{"compound": "LaPtCuGa5 intermetallic", "space_group": "#44", "method": "r2SCAN", "resistivity times mean free path along worst axis [×10⁻¹⁶ Ω m²]": 19.2}
{"compound": "Ni2Cu7Zn3 intermetallic", "space_group": "#139", "method": "r2SCAN", "resistivity times mean free path along worst axis [×10⁻¹⁶ Ω m²]": 9.13}
{"compound": "V4WRh intermetallic", "space_group": "#12", "method": "r2SCAN", "resistivity times mean free path along worst axis [×10⁻¹⁶ Ω m²]": 13.6}
{"compound": "Pd9Si2Sb", "space_group": "#123", "method": "r2SCAN", "resistivity times mean free path along worst axis [×10⁻¹⁶ Ω m²]": 29.7}
{"compound": "magnesium palladium titanium sulfide (MgPdTi6S12)", "space_group": "#12", "method": "r2SCAN", "resistivity times mean free path along worst axis [×10⁻¹⁶ Ω m²]": 52.6}
{"compound": "TiNiZn2", "space_group": "I4/mmm", "method": "r2SCAN", "resistivity times mean free path along worst axis [×10⁻¹⁶ Ω m²]": 20.2}
{"compound": "Zr3TiIn intermetallic", "space_group": "#63", "method": "r2SCAN", "resistivity times mean free path along worst axis [×10⁻¹⁶ Ω m²]": 33.8}
{"compound": "TiMnPd14", "space_group": "P4/mmm", "method": "r2SCAN", "resistivity times mean free path along worst axis [×10⁻¹⁶ Ω m²]": 13.4, "spin polarisation of current [%]": 2}